Simulation summary

1. chlorinated (-111)-oriented slab of monoclinic HfO2 with 9.2 × 10¹⁴ chlorine atoms per cm², ligand transfer Cl* + CF3COOH → CF3COO* + HCl, which hands CF3COO to a top Hf atom (originally bonded to 4 O and 3 Cl), periodic surface cell, 1.31 nm² in area: r2SCAN+rVV10 (remark: not checked against measurements; a far lower form of the product probably exists; includes the strain of a crowded layer) reaction energy (from the separated reactants to the adsorbed products, before desorption) -0.22 eV
2. hydroxylated α-cristobalite SiO2(101) (single silanols, 4.9 OH/nm²), band of the O-H stretch of weakly hydrogen-bonded OH bonded to Si (the higher in wavenumber of 2 such; 3 modes per cell) at the reacting site before the step O-H* + HfI4 → O-HfI3* + HI, computational cell 1.6 nm² in area: HSE06-D3(BJ) (remark: not checked against measurements) infrared intensity (per cell, field normal to the surface) 18 km/mol